crystal  case  method  remark  mean relative energy of all O-site configurations vs. the lowest-energy structure found, charge +1 [eV]  energy standard deviation across all O sites, charge +1 [eV]
H at an interstitial site in a-SnO2  N = 156 atoms, sample 6  r²SCAN  a learned potential made the glass; not checked against measurements  1.18  0.45
interstitial hydrogen in amorphous indium titanium oxide (In:Ti = 5:1)  N = 155 atoms, sample 6  r²SCAN  a learned potential made the glass; not checked against measurements  0.87  0.36
amorphous indium tin zinc oxide (In:Sn:Zn = 3:1:2 in atomic ratio) with interstitial hydrogen  N = 145 atoms, sample 2  r²SCAN  a learned potential made the glass; not checked against measurements  0.74  0.37